Calculated properties

Within r2SCAN on r2SCAN+rVV10 geometries, a surface Ru atom (bonded to 9 Ru, and to 2 C of the adsorbate; 1.1 Å below the adsorbate-free surface's top heavy atom; one of 2 alike) beside intact adsorbed benzaldehyde on Ru(0001), with a quarter layer of O in hcp hollows (2×2) (coverage 0.99 per nm²) (remark: a bond of the surface opens) is found to have a Bader effective charge of ruthenium in the ground state of 0.07 e, a QTAIM charge of Ru in the presence of the core hole, including the hole's charge of -0.22 e and a range of initial-state Ru 3d5/2 core-level shifts among like atoms (max − min) of 0.24 eV. A surface Ru atom (bonded to 6 Al and 4 Ru, and to Al of the adsorbate; level with the adsorbate-free surface's top heavy atom) beside reacted AlMeCl2 (split into CH3AlCl (on Ru) and Cl (on Al and Ru)) on bare RuAl(110) surface (surface coverage 1.00 nm⁻²) was studied in r2SCAN on r2SCAN+rVV10 geometries (remark: other products may be lower), where its Bader effective charge of ruthenium in the ground state equals -2.36 e and its QTAIM charge of Ru in the presence of the core hole, including the hole's charge equals -2.10 e.